First-principles data

With MACE-MPA-0 (machine-learned potential), we obtain for Sc5PSe4 (I4/m, tetragonal) a volume of 20.2 Å³/atom.